Simulation summary

compound, symmetry, theory, result
RaNiC2, P4122, HSE06, theoretical least direct gap 0.60 eV
lithium dichromate, C2/m, HSE06, theoretical least direct gap 3.77 eV
Hf26O49Se3, P1, HSE06, theoretical least direct gap 3.54 eV
Ag3ReO4Te, P213, HSE06, theoretical least direct gap 2.24 eV; theoretical band gap with spin-orbit coupling 2.02 eV